Compound  Space group  System  Functional  Theoretical electronic band gap [eV]  measured
BiI3  P-3, no. 147  -  LDA  2.23  BiI3 (layered rhombohedral): band gap 1.67 eV (indirect)
SnSiC2  R3m  -  GW (G0W0@PBE)  1.52  -
CuTe2Cl  -  two-dimensional (2D) nanosheet  HSE06  1.89  -
Ta2CN  P-6m2, no. 187  +1.2% axial strain in the [0001] direction  PBEsol  0.00  -